Simulation summary

| compound | case | theory | ²⁵Mg nuclear quadrupole coupling constant [MHz] | quadrupole asymmetry parameter | local spin population from Voronoi analysis [electrons] |
|---|---|---|---|---|---|
| MgO | Pd_Mg, charge +1, spin 1/2, about D4h symmetry, nucleus: Mg with 6 O at 2.07 to 2.15 Å, 3.01 Å from the atom with the most spin, mean of 8 alike | hybrid DFT (HSE06) | 1.85 | 0.55 | -0.002 |